DFT results

crystal & system & functional & remark & bonded O–Si distance [angstrom] & d(O–Hf_ads) [angstrom] \\
\hline
hydroxylated α-cristobalite SiO$_{2}$(101) (single silanols, 4.9 OH/nm²) & surface O atom (bonded to Si, and to Hf of the adsorbate; 0.3 Å below the adsorbate-free surface's top heavy atom) beside the adsorbed product of the step O-Hf(C5H5)(NMe2)2* + H2O2 → O-Hf(C5H5)(NMe2)(OOH)* + HNMe2 (earlier: HfCp(NMe2)3 binds at O-H and loses NMe2 as HNMe2), at a coverage of 0.61/nm² & r²SCAN+rVV10 & the product may have lower forms & 1.59 & 1.99 \\